Hf3Co4Ni2Si6 [F222], +0.5% biaxial strain in the (001) plane by PBEsol -> computed bandgap 0.00 eV
bcc Bi by rSCAN -> electronic density of states near the Fermi level (within about 0.2 eV) 0.635 states/eV per atom, ⟨vF⟩ 13.92 10⁵ m/s